{"compound": "CrAu8Zn2", "space_group": "C2/m", "method": "r2SCAN meta-GGA", "cell volume per atom [Å³ per atom]": 17}
{"compound": "tetragonal In6Y11Si4", "space_group": "I4/mmm, no. 139", "method": "r2SCAN meta-GGA", "cell volume per atom [Å³ per atom]": 26}